Crystal, Space group, Functional, Result
tetragonal La2Ni4InSi3, P-4m2, r²SCAN, ρλ figure of merit along the worst transport axis 26.0 ×10⁻¹⁶ Ω m²
VCuZn3, C2/m, r²SCAN, ρλ figure of merit along the worst transport axis 26.6 ×10⁻¹⁶ Ω m²
orthorhombic Hf3Ru4Ge, Pmmm, r²SCAN, ρλ figure of merit along the worst transport axis 114 ×10⁻¹⁶ Ω m²
tetragonal La2InGe2, P4/mbm, r²SCAN, ρλ figure of merit along the worst transport axis 37.7 ×10⁻¹⁶ Ω m²
tetragonal Mn2Pd6B, P4/mmm, r²SCAN, ρλ figure of merit along the worst transport axis 25.9 ×10⁻¹⁶ Ω m²; spin polarization of the current 66 %
rhombohedral Mn2Pd4AlSn, R-3m, r²SCAN, ρλ figure of merit along the worst transport axis 13.8 ×10⁻¹⁶ Ω m²; spin polarization of the current 45 %
rhombohedral Co3Cu, R-3m, r²SCAN, ρλ figure of merit along the worst transport axis 9.51 ×10⁻¹⁶ Ω m²; spin polarization of the current 57 %
Y2Ni4IrGe3, P-4m2, r²SCAN, ρλ figure of merit along the worst transport axis 26.4 ×10⁻¹⁶ Ω m²
monoclinic ScPd6Sb2, C2/m, r²SCAN, ρλ figure of merit along the worst transport axis 18.9 ×10⁻¹⁶ Ω m²
tetragonal ScPd2Ge3, I4/mmm, r²SCAN, ρλ figure of merit along the worst transport axis 87.7 ×10⁻¹⁶ Ω m²
tetragonal Sr2ZrPt4Sn3, P-4m2, r²SCAN, ρλ figure of merit along the worst transport axis 71.2 ×10⁻¹⁶ Ω m²
CuHfSnS3, Pmma, r2SCAN+rVV10, ρλ figure of merit along the worst transport axis 159 ×10⁻¹⁶ Ω m²